Calculated properties

compound & space group & case & theory & remark & result \\
\hline
Heusler LiAg2In & Fm-3m & - & DFT (PBE) & - & DOS within ~0.2 eV of EF 0.270 states/eV per atom; Fermi velocity averaged over the Fermi surface 12.66 10⁵ m/s \\
Ti3V2N5 (titanium vanadium nitride) & R-3m, No. 166 & uniaxially strained by +1% along [0001] & DFT (PBEsol) & doubtful & DOS within ~0.2 eV of EF 0.499 states/eV per atom; elastic strain energy 1.139 meV per atom \\
AlSnTe2 (aluminum tin telluride) & P4/mmm, No. 123 & lattice parameters set to InSnTe2 values & LAK & - & DOS within ~0.2 eV of EF 0.411 states/eV per atom; Fermi velocity averaged over the Fermi surface 5.914 10⁵ m/s \\
nickel monosilicide (NiSi) & Pmmn, No. 59 & -2.25% strain along the [100] axis, no transverse cell relaxation & DFT (LDA) & - & DOS within ~0.2 eV of EF 0.255 states/eV per atom; Fermi velocity averaged over the Fermi surface 5.986 10⁵ m/s; elastic strain energy 4.236 meV per atom; uniaxial stress (tension positive) -5.454 GPa \\
tistarite (titanium sesquioxide) & - & - & DFT (PBE) & doubtful & DOS within ~0.2 eV of EF 0.401 states/eV per atom \\
Fe-Ni-Zn-Al compound FeNi3ZnAl3 & P4mm, No. 99 & - & WC & - & DOS within ~0.2 eV of EF 0.646 states/eV per atom \\
Zn-Al compound Zn2Al5 & C2/m, No. 12 & biaxial ε∥ = +3%, (001) plane & DFT (r2SCAN) & - & DOS within ~0.2 eV of EF 0.349 states/eV per atom; avg. in-plane stress (+ = tension) 4.414 GPa \\
Zr-Cu-Pb compound ZrCuPb & P6_3/mmc, No. 194 & biaxial ε∥ = +2.4%, (0001) plane & DFT (r2SCAN) & - & DOS within ~0.2 eV of EF 0.385 states/eV per atom \\
W-Nb compound WNb3 & P4/mmm, No. 123 & biaxial ε∥ = +0.8%, (100) plane & DFT (r2SCAN) & - & DOS within ~0.2 eV of EF 1.086 states/eV per atom; elastic strain energy 0.727 meV per atom; avg. in-plane stress (+ = tension) 0.885 GPa \\
Nb2Se2STe & - & sheet & DFT (r2SCAN) & - & DOS within ~0.2 eV of EF 0.731 states/eV per atom \\
hexagonal diplatinum silicide & - & +3.6% strain along the [0001] axis, no transverse cell relaxation & DFT (PBE) & - & DOS within ~0.2 eV of EF 0.226 states/eV per atom; elastic strain energy 11.72 meV per atom; uniaxial stress (tension positive) 7.387 GPa \\
TaNbVN3 (tantalum niobium vanadium nitride) & P3m1, No. 156 & - & MS2 & - & DOS within ~0.2 eV of EF 0.085 states/eV per atom \\
Sn4SiC3 & Pmm2, No. 25 & - & DFT (LDA) & - & DOS within ~0.2 eV of EF 0.373 states/eV per atom \\
Ni-Au-Sn compound Ni2AuSn & Cmcm, No. 63 & biaxial ε∥ = +2.4%, (001) plane & DFT (PBE) & - & DOS within ~0.2 eV of EF 0.554 states/eV per atom \\
SrFeNO2 & P4/mmm & at 5 GPa & DFT (PBEsol) & - & DOS within ~0.2 eV of EF 0.435 states/eV per atom; electron spin polarization in an energy window around EF -13.65 %; largest local magnetic moment (spin contribution) 1.830 Bohr magnetons \\
Zn3P2 & P-3m1 & - & r2SCAN+D3(BJ) & - & DOS within ~0.2 eV of EF 0.148 states/eV per atom \\
In2NAs & R3m & +2% uniaxial strain along [0001] & DFT (LDA) & - & DOS within ~0.2 eV of EF 0.161 states/eV per atom \\
ZrS & P4/nmm & - & DFT (PBEsol) & - & DOS within ~0.2 eV of EF 0.647 states/eV per atom \\
ZrTiH2 & Pmmm & -1% biaxial strain in the (010) plane & DFT (PBE) & - & DOS within ~0.2 eV of EF 0.600 states/eV per atom; Fermi velocity averaged over the Fermi surface 2.806 10⁵ m/s; elastic strain energy 1.653 meV per atom; avg. in-plane stress (+ = tension) -2.145 GPa \\
Mo-Pt-Ni compound Mo2PtNi & Pmmm, No. 47 & - & DFT (PBEsol) & - & DOS within ~0.2 eV of EF 0.828 states/eV per atom; Fermi velocity averaged over the Fermi surface 3.506 10⁵ m/s \\
Co-Fe compound Co3Fe & Pm-3m, No. 221 & - & rev-vdW-DF2 & - & DOS within ~0.2 eV of EF 1.131 states/eV per atom; Fermi velocity averaged over the Fermi surface 3.108 10⁵ m/s; electron spin polarization in an energy window around EF -56.23 %; largest local magnetic moment (spin contribution) 2.526 Bohr magnetons \\
Ni4SiGe3 & I4mm & - & DFT (LDA) & - & DOS within ~0.2 eV of EF 0.320 states/eV per atom \\
Ni8PI & P-4 & - & DFT (PBE) & doubtful & DOS within ~0.2 eV of EF 0.751 states/eV per atom \\
Co-Ni-Cu compound CoNiCu & Imm2, No. 44 & +1.2% shear deformation between [010] and [100] & DFT (PBEsol) & - & DOS within ~0.2 eV of EF 1.185 states/eV per atom; Fermi velocity averaged over the Fermi surface 2.303 10⁵ m/s; electron spin polarization in an energy window around EF -74.11 %; largest local magnetic moment (spin contribution) 1.645 Bohr magnetons; elastic strain energy 0.628 meV per atom; shear stress component 1.577 GPa \\
LuVO3 (lutetium vanadium oxide) & Pm-3m, No. 221 & lattice parameters set to PrVO3 values & PBEsol+U & - & DOS within ~0.2 eV of EF 0.581 states/eV per atom \\
B2 CoAl & Pm-3m & at 6 GPa & DFT (r2SCAN) & - & DOS within ~0.2 eV of EF 0.327 states/eV per atom \\
ordered CrP0.5As0.5 & Pmn2_1, No. 31 & - & DFT (PBE) & doubtful & DOS within ~0.2 eV of EF 0.999 states/eV per atom \\
Pd2Cu2InSnBi2 & P3m1, No. 156 & +2.25% shear deformation between [1-100] and [0001] & DFT (r2SCAN) & - & DOS within ~0.2 eV of EF 0.342 states/eV per atom; elastic strain energy 1.526 meV per atom; shear stress component 1.063 GPa \\
Al2B2N3Sb & P3m1, No. 156 & under an applied pressure of 20 GPa & RPBE & - & DOS within ~0.2 eV of EF 0.142 states/eV per atom \\
Ir2RhNiAl4 & P4mm & +2.25% biaxial strain in the (001) plane, other dimensions held & DFT (PBE) & - & DOS within ~0.2 eV of EF 0.417 states/eV per atom; elastic strain energy 16.85 meV per atom; avg. in-plane stress (+ = tension) 8.681 GPa \\
TiReS2Se2 & P-6m2 & on the lattice of WReS2Se2 & DFT (PBEsol) & - & DOS within ~0.2 eV of EF 0.637 states/eV per atom; largest local magnetic moment (spin contribution) 0.000 Bohr magnetons \\
K2HfMoO6 (potassium hafnium molybdenum oxide) & P4/mmm, No. 123 & - & DFT (PBEsol) & - & DOS within ~0.2 eV of EF 0.108 states/eV per atom \\